Computed values

r2SCAN + Landauer transport run on N solute at the bcc Mo Σ3 (110) twist boundary, interstitial site, solute coverage 2.37 atoms/nm² (remark: this method missed its lab check on pure metals' clean boundaries; may not be converged) finished: specific resistance added to the clean boundary's = 0.162 fΩ m², specific resistance = 0.922 fΩ m², mean electron reflection probability = 51.6 %, Landauer conductance per area = 0.5597 ×10¹⁵ S/m²
DFT-r2SCAN run on amorphous In-Zn mixed oxide with a molar In-to-Zn ratio of 1:3, O atom (neighbours Zn at 1.96 Å (which has 3 O), In at 2.12 Å (5 O), Zn at 2.20 Å (4 O), In at 2.24 Å (6 O); 2.62 Å from the defect) at an O vacancy (charge +1; the missing O was bonded to 4 Zn; nearest metals Zn at 1.7 Å, Zn at 2.0 Å, Zn at 2.4 Å, Zn at 2.5 Å and Zn at 3.4 Å) (remark: a learned potential made the glass; this form is never the stable one in HSE06) finished: net s spin on the atom (in its PAW sphere) = 0.006 electrons, net p spin on the atom (in its PAW sphere) = 0.033 electrons
B2GP-PLYP-D3(BJ)//ωB97X-D3(BJ) run on reaction ZrCl₄(AsH₃)(g) → ZrCl₄(g) + AsH₃(g) (remark: not checked against measurements) finished: bond dissociation energy at 0 K = 0.44 eV
ωB97M(2)//PBE0-D3(BJ) run on the gas-phase reaction Cu(Me-amd) + H2O → Cu(OH) + HMe-amd, Me-amd: N,N'-dimethylacetamidinato (remark: not checked against measurements) finished: reaction enthalpy at 298 K = 46.1 kJ/mol
rev-vdW-DF2//r2SCAN+rVV10 run on amorphous SiO2 with 4.1 OH per nm², carrying the product of O-H* + Ru(dmpd)2 → O-Ru(dmpd)* + Hdmpd, reaction Ru(dmpd)* + H2 → RuH(dmpd)* + H* (with that H on an atom that held the fragment), slab cell with a surface area of 1.45 nm² (remark: not checked against measurements; one patch of a glass that a learned potential made; the precursor's own reaction is doubtful; the slab has a lower form) finished: activation barrier (from the adsorbed state) = 0.84 eV, transition-state energy (relative to the separated reactants) = 0.33 eV, reaction energy (from the separated reactants to the adsorbed products) = 0.08 eV
LAK run on La on Hf's site in a stack of amorphous HfO₂ between Ti₃AlC(001) electrodes, 2.7 angstrom from the electrode's outer atomic plane at interface no. 1, bonding partners 1 Al and 5 O, 7.2×10¹³ per square centimetre (remark: one site in one model; not checked against measurements) finished: formation energy at the electrode's Fermi level (against double hcp La and hcp Hf) = -0.60 eV
RPBE//r2SCAN+rVV10 run on F-modified α-Al₂O₃(0001) with 15.3 nm⁻² bridge-bonded F, after 2:1 F-for-O substitution of 0.7 O nm⁻², removal of one surface atom as AlF3(g), A = 1.37 nm² per surface cell (remark: not checked against measurements; a rebuilt layer, which a real surface needn't reach; an upper bound) finished: removal energy (at the easiest site found, with any ligands taken from the surface) = 2.09 eV
HSE06 on r2SCAN geometries run on amorphous multicomponent oxide with In, Ga and Zn cations in a mole ratio of 2:1:1, In atom (neighbours O at 2.09, 2.10, 2.16, 2.19 and 2.23 Å; nearest metal In at 3.12 Å; 4.32 Å from the defect) at an O vacancy (charge +1; the missing O was bonded to 3 In; nearest metals In at 1.8 Å, In at 2.1 Å, In at 2.3 Å, In at 3.1 Å and Ga at 3.3 Å) (remark: a learned potential made the glass; it may ionize in a larger cell; this form is never the stable one in HSE06) finished: net s spin on the atom (in its PAW sphere) = 0.006 electrons, net p spin on the atom (in its PAW sphere) = 0.002 electrons, net d spin on the atom (in its PAW sphere) = 0.000 electrons